DFT results

At the TM level, BiPO4 (100) in Cmcm, #63 (7.0 Å film) shows an ionization potential of 6.17 eV.
At the DFT (r2SCAN) level, CsCoS2 in Immm, #71 shows a lattice constant a of 5.367 Å, a lattice constant b of 7.232 Å and a lattice constant c of 12.15 Å.
At the DFT (PBEsol) level, the Ge(As) defect (site 2 of 2) in Cs2Mo3As3 in P-6m2, #187 (1 in 12) shows a density of states within about 0.4 eV of the Fermi level of 0.600 states/eV per atom.
According to HSE06+D3, a 2D sheet of CuF3 in C2/m, #12 (2 layers) has an ionization potential of 11.81 eV.
At the DFT (r2SCAN) level, the (110) surface of Sr3In4Ge2 in C2/m (17.2 Å film) shows a mean distance to the nearest neighbour of 2.902 Å, a distance between the film's outermost nuclei of 15.96 Å and a shortest distance between two atoms of 2.604 Å.
At the rVV10 level, the Y(La) defect in La2SnI2 in R-3m, #166 (1 in 14) shows a theoretical gap between filled and empty levels of 0.200 eV.
At the PBEsol+D3 level, the Sn(P) defect in chalcopyrite CdGeP2 in I-42d, #122 (1 in 16) (remark: doubtful: it includes the strain energy of another functional's geometry) shows a substitution energy of 1.33 eV.
According to hybrid DFT (HSE06), YGe (100) in Pnma, #62 (15.8 Å film) (remark: doubtful: it includes the strain energy of another functional's geometry) has a surface energy of 1.63 J/m2.
According to hybrid DFT (HSE06), the (100) surface of HfZrCN in I-4m2 (11.5 Å film) (remark: doubtful) has a density of states within about 0.2 eV of the Fermi level of 0.143 states/eV per atom.
At the DFT (r2SCAN) level, the (100) surface of Ta3NbV in C2/m (13.2 Å film) shows a density of states within about 0.2 eV of the Fermi level of 1.446 states/eV per atom.
According to r2SCAN+D3(BJ)-ATM, ordered LiBr0.5I0.5 (010) in Cm, #8 (4.3 Å film) has an ionization potential of 7.22 eV.
According to OFR2, Sn substituting for Sb (next to 2 Au and 3 Se) in AuSb3Se3 in P21/m (1 in 12) has a density of states within about 0.4 eV of the Fermi level of 0.352 states/eV per atom.